Calculated properties

| formula | symmetry | case | theory | E<sub>surf</sub> [J m-2] |
|---|---|---|---|---|
| CuInS2 | Pnma | (100) surface, 12.8 Å film | PET-OMat-S (machine-learned potential) | 0.22 |